Simulation summary

compound & symmetry & case & functional & calculated band gap [eV] \\
\hline
SnHfBr$_6$ & C2/m & - & DFT-HSE06 & 3.05 \\
dilead trioxide & Pnma & (001) slab, 8.8 Å thick film & WC & 0.90 \\
ZnVO$_3$ & Pnma & - & r2SCAN+D3(BJ) & 0.00 \\
Al3AsSb2 & P63mc & - & rSCAN & 0.72 \\